Formula & Symmetry & Case & Theory & Volume [Å³/atom] \\
\hline
ordered Ga$_{0.2}$Al$_{0.8}$P & I$\bar{4}$m2 & +0.5% (001) biaxial strain & PET-MAD-S 1.6 (machine-learned potential) & 20.6 \\
Hf$_2$KLaO$_6$ & Amm2 & - & MACE-MPA-0 (machine-learned potential) & 14.1 \\